Calculated properties

1. Mg in bcc W at the Σ = 3 symmetric tilt boundary, GB plane (111), rotation axis [1-10], one impurity atom per 0.70 nm²: r2SCAN meta-GGA (remark: this method missed its lab check) impurity segregation energy from substitutional solution in bulk tungsten, energetically most favourable site (negative if bound) -0.77 eV
2. diamond(111), with one H on each top C atom, after adsorbing 2.3 O per nm², reaction O(g) → O(surface), 0.88 nm² cell: r2SCAN+rVV10 (remark: this method missed its lab check on metals) mean energy change of the reaction on going from zero to this coverage -4.55 eV
3. SiO2(101) surface in the α-cristobalite phase with a silanol number of 4.9 OH/nm² (single silanols), etch step (*O)SiF3 + HCl(g) + NH3(g) → *OH + NH3(g) + SiClF3(g) (HCl breaking the last Si-O back bond, with NH3 as the proton's relay; once the site has reacted with 2 HF), supercell cross-section 1.63 nm²: rev-vdW-DF2//r2SCAN+rVV10 (remark: r2SCAN+rVV10 missed its lab check on barriers; a higher saddle may lie on the way; the saddle covers only a later part of the step) energy of the transition state with respect to the infinitely separated reactants -0.39 eV
4. wurtzite AlN (P63mc), Y on Al's site next to a vacancy of N, charge -2, spin 1/2, about Cs symmetry, nucleus: Al with 3 N at 1.93 to 1.98 Å, 2.8 Å from the atom with the most spin: HSE06 hybrid DFT (remark: the isotropic part lacks core polarization) ²⁷Al Fermi contact coupling A_iso -59.9 MHz, ²⁷Al anisotropic hyperfine constant b (A∥ = a + 2b) -3.85 MHz
5. gaseous SiEt, name: ethylsilicon: binary-encounter-Bethe (BEB) theory on G0W0 levels//ωB97X-D3(BJ) (remark: not checked against measurements) Maxwellian-averaged ionization rate coefficient at an electron temperature of 2 eV 9e-16 m³/s, Maxwellian-averaged ionization rate coefficient at an electron temperature of 3 eV 4.7e-15 m³/s, Maxwellian-averaged ionization rate coefficient at an electron temperature of 5 eV 2.2e-14 m³/s, Maxwellian-averaged ionization rate coefficient at an electron temperature of 10 eV 9.1e-14 m³/s
6. single O vacancy near where noncrystalline Al2O3 meets the (001) face of SnO, a-Al2O3 side, 4.9 Å from interface 2, site with 3 Al nearest neighbors: TASK (remark: one site in one model; one charge is only metastable; a lower structure may be missing; the same calculation in HSE06 missed its lab check) Et − Ev (+2/0), SnO -0.15 eV
7. vanadium nitride (P-6m2, hexagonal), vacancy-mediated migration of Ni, on the N sublattice, in a pair with one N vacancy: RPBE on r2SCAN geometries (remark: not checked against measurements; a lower path may be missing; activation energies built on it missed their lab check) migration barrier within the (001) plane 2.86 eV, highest transition-state energy among the impurity hops, referenced to the ground-state impurity–vacancy complex 2.86 eV
8. Mo-doped MgZnO2 (Pmc2₁) with 3.12% of the Mg sites replaced by Mo (6.6×10²⁰ cm⁻³), ordered alloy, periodic array of neutral dopants, at the undoped r2SCAN lattice, site symmetry 1, no spin-orbit coupling: r2SCAN meta-GGA (remark: not checked against measurements; another form is close in energy, and other methods may prefer it) mean energy of the second-lowest majority-spin Mo d level in the conduction band relative to the VBM 3.91 eV, second-lowest majority-spin Mo d resonant band minimum in the conduction band relative to the VBM 3.82 eV, upper edge of the second-lowest majority-spin molybdenum d level in the conduction band above the valence-band maximum 4.00 eV, occupation of the second-lowest resonant Mo d level in the conduction band, spin-majority channel 0.0 %, localisation on Mo of the next-to-lowest majority-spin Mo d level in the conduction band 60 %